First-principles data

Q: What does r2SCAN give for K₂Se₅ (potassium pentaselenide) (C2/m, No. 12) (at 4 GPa)?
A: The hole eff. mass (directional harmonic avg.) is 0.345 mₑ.

Q: What does DD-RSH-CAM give for Ti₂LaLiO₆ (R3, No. 146)?
A: The calculated lowest direct band-gap energy E_dir is 5.342 eV.